MnGeO₃ (R3c, No. 161) by PET-OMat-S (machine-learned potential) => elastic stiffness constant C44 80.48 GPa, Poisson's ratio (Hill) 0.269, polycrystalline P-wave velocity 7.134 km/s, shear sound speed (polycrystalline) 4.013 km/s, ΘD (elastic) 609.4 K; vs expt.: MnGeO3 (ilmenite structure, R-3): longitudinal speed of sound = 6.96 km/s (polycrystal), transverse speed of sound = 3.61 km/s (polycrystal); MnGeO3 (orthopyroxene (enstatite type), Pbca): Debye temperature = 230 K (calorimetric, from heat capacity between 15.6 and 29 K)
ordered In₀.₅Ga₀.₅Te (P4/mmm, No. 123) by PW91 => frequency of the lowest Γ-point optical mode (negative values denote imaginary frequencies) 38.52 cm⁻¹